Computed values

With ωB97M-V//ωB97X-D3(BJ), we obtain for the gas-phase ion-pair formation e⁻ + AlMe2(NEt2) → AlMe(NEt2)⁺ + CH3⁻ + e⁻ (remark: not checked against measurements) an E_th (thermochemical, 0 K) of 9.20 eV.
Calculations on the gas-phase ion-pair formation e⁻ + RhBr(CO) → RhBr⁻ + CO⁺ + e⁻ with B2GP-PLYP-D3(BJ)//ωB97X-D3(BJ) (remark: not checked against measurements) yield an E_th (thermochemical, 0 K) of 14.29 eV.
With B2GP-PLYP-D3(BJ)//ωB97X-D3(BJ), we obtain for the gas-phase DEA reaction Hf(CF3)Cl3 + e⁻ → Hf(CF3)Cl2 + Cl⁻ (remark: not checked against measurements) an E_th (thermochemical, 0 K) of 1.93 eV.
With B2GP-PLYP-D3(BJ)//ωB97X-D3(BJ), we obtain for the gas-phase DEA channel GaH2(OH2) + e⁻ → GaH(OH2)⁻ (as loosely bound fragments) + H (remark: not checked against measurements) an E_th (thermochemical, 0 K) of 1.51 eV.
With B2GP-PLYP-D3(BJ)//ωB97X-D3(BJ), we obtain for the gas-phase dissociative ionization e⁻ + styrene → Ph + C2H3⁺ + 2 e⁻ (remark: this method's mean absolute error is over its lab check's limit) an E_th (thermochemical, 0 K) of 13.53 eV.
Calculations on dissociative ionization of gaseous SnCl3(NC4H8) to SnCl3⁺ + NC4H8 + 2e⁻ by electron impact (ligand: pyrrolidino) with ωB97M-V//ωB97X-D3(BJ) (remark: not checked against measurements) yield an E_th (thermochemical, 0 K) of 11.13 eV.
Calculations on the gas-phase dissociative ionization e⁻ + CuH(hfac) → Cu(hfac) + H⁺ + 2 e⁻ (hfac: hexafluoroacetylacetonato) with ωB97M-V//ωB97X-D3(BJ) (remark: not checked against measurements) yield an E_th (thermochemical, 0 K) of 15.18 eV.
Calculations on the gas-phase dissociative ionization e⁻ + MoCl5(SMe) → MoCl5 + SMe⁺ + 2 e⁻ with PBE0-D3(BJ)//ωB97X-D3(BJ) (remark: not checked against measurements) yield an E_th (thermochemical, 0 K) of 9.96 eV.
Calculations on the polar dissociation of an isolated Co(NH2)2 molecule to Co(NH2)⁺ and NH2⁻ by electron impact with B2GP-PLYP-D3(BJ)//ωB97X-D3(BJ) (remark: not checked against measurements) yield an E_th (thermochemical, 0 K) of 10.23 eV.
Calculations on the gas-phase dissociative ionization e⁻ + AsEt2 → AsEt + C2H5⁺ + 2 e⁻ with ωB97M-V//ωB97X-D3(BJ) (remark: not checked against measurements) yield an E_th (thermochemical, 0 K) of 10.43 eV.
With ωB97M-V//ωB97X-D3(BJ), we obtain for the gas-phase electron-impact dissociative ionization BaBr + e⁻ → Ba⁺ + Br + 2e⁻ (remark: not checked against measurements) an E_th (thermochemical, 0 K) of 9.11 eV.
With r2SCAN-D4//ωB97X-D3(BJ), we obtain for the gas-phase dissociative ionization e⁻ + BCl2(acac) → BCl2⁺ + acac + 2 e⁻ (acac: acetylacetonato) (remark: not checked against measurements) an E_th (thermochemical, 0 K) of 12.97 eV.